{"compound": "Ag-for-Al substitution at the Σ5 (310)[001] symmetric tilt grain boundary in RhAl of CsCl type", "system": "most stable site, one solute atom per 0.84 nm²", "method": "r²SCAN", "nearest Rh neighbour distance from the Ag solute [angstrom]": 2.75, "nearest Al neighbour distance from the Ag solute [angstrom]": 2.86, "site volume of the Ag solute from Voronoi tessellation [Å^3]": 16.5}